First-principles data

- substitutional Cu_Si at the coincidence boundary between B20 CoSi (001) and TaN (0001) in the WC structure with Ta termination, solute occupying an Si site 1.3 Å from the interface plane, one per 1.54 nm², surface cells matched 8:21, rotated by 0°, TaN strained -0.5% and -1.5%: r²SCAN (remark: not checked against measurements; an idealized interface, with no sites tried inside the TaN; r2SCAN probably overstates its magnetism; the host has moments that may be an artifact; the interface was relaxed in a higher electronic state) ΔE_seg from a substitutional site in bulk CoSi (negative = attractive) -0.85 eV
- Si substituting for Co at the coincidence interface of B20 CoSi(001) with Ru(0001), one antisite atom per 0.96 nm², matched at 5:15 surface cells, rotated by 11.6°, Ru strained by 2.5% and -1.4%: GGA-PBEsol (remark: not checked against measurements; an idealized interface, with no sites tried inside the Ru; the interface was relaxed in a higher electronic state) segregation energy at the most stable site, relative to a substitutional site in bulk CoSi (negative = favorable segregation) -2.39 eV